Simulation summary

When As substituting for Sb in Hf3Zr3AuSb2 (P31m) (1 in 6) is calculated with HSE, the substitutional energy is -0.50 eV.
We ran GGA-PBEsol on N substituting for O in AlNbO4 (F-43m) (1 in 16) and found that its cell spin magnetic moment is 1 μB.
We ran r2SCAN-L on Nb (Im-3m) and found that its density of electronic states g(E) within roughly 0.4 eV on either side of the Fermi level is 1.475 states/eV per atom.
We ran BLYP on Pt2CuIn (I4/mmm) and found that its density of electronic states g(E) within roughly 0.2 eV on either side of the Fermi level is 0.274 states/eV per atom and its mean Fermi speed is 9.733 10⁵ m/s.
When the (10-10) surface of cesium hexachlorostannate (Cs2SnCl6) (P-3m1) (12.5 Å thick film) is calculated with GGA-PBEsol, the surface energy γ is 0.11 J m-2.
When the Pt_Rh defect (9-fold site) in YRh4Ga6 (P-6m2) (1 of 12 replaced) is calculated with r2SCAN+SOC, the substitutional energy is -0.27 eV.
When ZnN6 (C2) is calculated with PET-OMat-S (machine-learned potential), the bulk modulus is 15 GPa.
We ran HSE on Sr4Ca2SSe3Te2 (C2/m) and found that its mass per unit volume is 4.237 g/cc, its mean nearest-neighbour distance is 3.027 angstrom, its unit cell dimension a is 19.29 angstrom, its lattice parameter b is 4.457 angstrom, its c is 8.950 angstrom and its conventional unit cell angle β is 103.3 degrees.
We ran r2SCAN+SOC on a MgLa2P2(100) slab (P4/mbm) (11.5 Å thick film) and found that its vacuum work function is 3.08 eV.
When Ag2SeO4 (Fddd) is calculated with r2SCAN+D3(BJ), the calculated VBM–CBM gap is 0.88 eV.
We ran GGA-PBEsol on a TiPtPdAu(100) slab (I-4m2) (7.9 Å thick film) and found that its density of electronic states g(E) within roughly 0.2 eV on either side of the Fermi level is 0.978 states/eV per atom.
We ran HSE on the (110) surface of Fe6PtPdNi2 (P4mm) (5.6 Å film) (remark: doubtful: it includes the strain energy of another functional's geometry) and found that its surface energy γ is 1.96 J m-2.
When a Mn2Ni4Zn3(100) slab (C2/m) (11.2 Å thick film) is calculated with GGA-PBEsol, the surface energy γ is 2.07 J m-2.
When a neutral H interstitial in CsVF3 (Pm-3m) (30-atom cell) is calculated with DD-r2SCANH, the calculated max. energy gap near E_F is 5.111 eV, the calculated energy of the lowest unoccupied state relative to the highest occupied state is 5.111 eV, the cell spin magnetic moment is 1 μB and the highest spin moment of any atom is 2.508 μB.
When the (010) surface of Ga2Si2O7 (P21/c) (9.4 Å film) is calculated with BEEF-vdW, the ionization potential is 8.02 eV.
When a Pd4Te(110) slab (P-421c) (15.2 Å thick film) is calculated with optB88-vdW, the density of electronic states g(E) within roughly 0.2 eV on either side of the Fermi level is 0.795 states/eV per atom.
When ordered Hf1.5Zr1.5ZnO (Cm) is calculated with vdW-DF3-opt2, the V/N is 16.3 Å³ per atom.
When the Ti_Ge^0 defect in Ti3Ta2Ge3 (P63/mcm) (supercell of 32 atoms) is calculated with HSE, the density of electronic states g(E) within roughly 0.4 eV on either side of the Fermi level is 0.472 states/eV per atom.
When an In2Al2BAs5(11-20) slab (R3m) (4.0 Å thick film) is calculated with HSE, the calculated minimum vertical band gap is 2.193 eV.
When HfSi2O6 (C2/c) is calculated with MGGAC, the calculated max. energy gap near E_F is 6.431 eV and the calculated energy of the lowest unoccupied state relative to the highest occupied state is 6.431 eV.
When an ordered Sn0.5Ge0.5Te(100) slab (Fdd2) (19.4 Å thick film) is calculated with SCAN, the calculated VBM–CBM gap is 0.26 eV.
When an ordered Ta0.5Nb0.5W(110) slab (Fm-3m) (11.3 Å thick film) is calculated with DFT-LDA, the calculated VBM–CBM gap is 0.00 eV.
We ran HSE on the Si_i^0 defect in ZrPtSi2 (P21/m) (supercell of 32 atoms) and found that its density of electronic states g(E) within roughly 0.4 eV on either side of the Fermi level is 0.248 states/eV per atom.
When the v_Al^0 defect (site 1 of 2) in barium thioaluminate (BaAl2S4) (P4/nbm) (relative to the pure elements, supercell of 28 atoms) is calculated with HSE, the ΔE_f is 6.19 eV.